r²SCAN predicts that ordered Mg0.5Hg0.25Zn0.25Se (P3m1, #156) (on the lattice of Mg2HgZnS4) has a mean distance to the nearest neighbour of 2.427 Å and a mean distance from the Se site to its 4 nearest neighbours of 2.454 Å. PET-MAD-S 1.6 (machine-learned potential) gives TlGaPAs (R3m, #160) a volume of 25 Å³ per atom. DFT-LDA predicts that ordered Hf0.5Ti0.5Se2 (P2/m, #10) has a volume of 21 Å³ per atom. PET-MAD-S 1.6 (machine-learned potential) predicts that SnGe (F-43m) has a volume of 29 Å³ per atom.